Calculated properties

[LDA] tetragonal perovskite lead(II) titanate: energy relative to the I4/m structure = -10.82 meV/atom
[rigid-ion Morse (force field)] Sr2ZrTiO6 [No. 225]: energy relative to the I4/m structure = 1.20 meV/atom
[vdW-DF2] O3-nickel(IV) oxide, R-3m before relaxation: energy relative to the I4/m structure = -31.41 meV/atom